Computed values

When the reaction [C6H6N]* + Mo(C6H6)2 → [C6H6N]Mo(C6H6)* + C6H6 at a full inhibitor layer of aniline (bound by aniline → C6H6N* + ½ H2; 4.5 per nm²), less one molecule per cell, on clean TiN (100) facet (1.78 nm² surface unit cell) is calculated with optB88-vdW//r²SCAN+rVV10 (remark: not checked against measurements; a structure isn't fully relaxed; other bonds change too), the ΔE, separated reactants → separated products is 1.15 eV. When the gas-phase reaction HfCl4 + Si(OCH3)(OSiH3)3 → Hf(OSi(OSiH3)3)Cl3 + CH3Cl (second reactant: a molecular model of a methoxy group; surface modeled: silica) is calculated with ωB97X-D3(BJ) (remark: another of the model's groups binds in the highest saddle, which may lie too low), the activation entropy at 298 K and 1 bar relative to the separated reactants on the singlet surface is -227.8 J/(mol K) and the zero-point vibrational energy contribution to the enthalpy of activation from separated reactants along the singlet path is -0.5 kJ mol⁻¹. We ran r²SCAN+rVV10 on the reaction Si-O + HF → Si-F + H-O of one molecule with one Si-O bond in BPSG (Si28B6P4O75 model, Si:B:P = 14:3:2) (breaking one 1.63 Å bond, chosen for its low saddle-point energy, between an attacked Si with 4 O ligands and a leaving O linking 2 Si at an angle of 126°) (remark: barely checked against measurements; the glass is a bond-switching model; probably about 0.2 eV too low, to judge by coupled cluster on molecules; the highest of 2 saddles) and found that its reaction barrier measured from the free molecule and the empty glass is 0.48 eV and its activation energy relative to the molecule's lowest-energy state next to the bond is 0.80 eV. We ran r²SCAN+rVV10 on antiparallel 2L PtS2 at the AbC AcB → AbC BaC sliding midpoint (with -4% biaxial strain applied, stacking notation starts at the bottom, capitals mark anions) (remark: not checked against measurements) and found that its relative energy ΔE (reference: AbC AcB stacking) is 16.27 meV per unit cell and its interlayer distance between facing atomic planes is 3.180 Å. When the gas-phase reaction Ti(C5Me5)Et3 → Ti(C5Me5)Et2 + Et is calculated with r²SCAN-D4//PBE0-D3(BJ), the DH_298 (bond dissociation enthalpy) is 195.9 kJ mol⁻¹. When Ni4B3 (Pnma) is calculated with r²SCAN+rVV10//rev-vdW-DF2 (remark: not checked against measurements), the enthalpy of formation at 298 K (harmonic approximation) is -0.301 eV per atom. When a free-standing (001) slab of polar orthorhombic (Pca21) Hf0.5Zr0.5O2 with 6 cation layers (c is the polar axis, cation planes alternate between Hf and Zr, added ion pairs (H⁺ on the negative surface, OH⁻ on the positive), 3 per 1×2 cell of 53 Å²) is calculated with r²SCAN+rVV10 (remark: not checked against measurements), the polar displacement at the film centre normalised to bulk, projected on the bulk polarisation direction is 163 %, the magnitude of the in-plane relative cation–anion displacement in the middle of the slab is 0.042 Å and the out-of-plane cation displacement relative to the anions at the slab centre (towards the positive face) is 0.472 Å. When Rh(C2H4)F5_ads on rhodium (111) is calculated with RPBE//rev-vdW-DF2 (remark: the same calculation in rev-vdW-DF2 missed its lab check; some starts fell apart, so it may be short-lived), the energy of formation from Rh(s), CH4(g), HF(g) and H2(g) is 4.99 eV. When an anatase TiO2 supercell of 8 formula units with 2 Y and 1 Mo substituting for Ti (most stable configuration found, fully relaxed cell) is calculated with HSE06 on r²SCAN+rVV10 geometries (remark: the same calculation in r2SCAN+rVV10 missed its lab check; the anatase cell is partly reconstructed; these methods wrongly put other TiO2 phases below rutile), the total energy with respect to the rutile phase is -104.1 meV per formula unit. We ran r²SCAN on r²SCAN+rVV10 geometries on the reaction Si-O + H2O → Si-OH + H-O of one molecule with one Si-O bond in organosilicate glass (SiCOH) with two methyl groups to three Si (modelled as Si27C18O45H54) (at one 1.61 Å bond picked as typical, with the attacked Si bonded to 4 O, and the leaving O to 2 Si at an angle of 145° to the bond) (remark: the same calculation in r2SCAN+rVV10 missed its lab check on reaction energies; the glass is a bond-switching model) and found that its energy of reaction from the separated gas molecule and glass, negative when energetically favored is 0.20 eV. We ran r²SCAN on an O atom (neighbours Zn at 1.88 Å (which has 4 O), Zn at 2.04 Å (4 O), In at 2.12 Å (6 O), Zn at 2.14 Å (5 O)) in amorphous In-Ga-Zn-O (In:Ga:Zn = 1:1:2) (quenched sample no. 6, free of defects) (remark: not checked against measurements; a learned potential made the glass) and found that its O 1s binding energy shift without final-state effects, relative to the O average in the defect-free film is 0.06 eV. When the unimolecular decomposition of CHFClBr(g) to CHFBr(g) and Cl(g) is calculated with B2GP-PLYP-D3(BJ)//ωB97X-D3(BJ) (remark: not checked against measurements), the bond dissociation energy (BDE) at 0 K is 3.34 eV.